Calculated properties

Calculations on a surface Zr atom (bonded to 6 O and H; 1.3 Å below the adsorbate-free surface's top heavy atom) beside intact adsorbed SiH2I2 on hydroxylated (-111) face of monoclinic-phase ZrO2 bearing 4.5 bridging OH groups per square nanometer (0.75 nm⁻² coverage) with r²SCAN on r²SCAN+rVV10 geometries (remark: at best metastable, as a reacted form is lower; a bond of the surface opens) yield a Bader charge of Zr (ground state) of 2.63 e and a Bader charge of Zr (with the core hole, counting its charge) of 2.62 e.
Calculations on Si on Hf's site next to W on Hf's site in HfZrO4 in Pc (polar orthorhombic phase, Hf and Zr in alternate (001) planes, charge +2) with r2SCAN yield a Bader charge of Zr (one atom 4.4 Å from the defect's centre) of 2.67 e.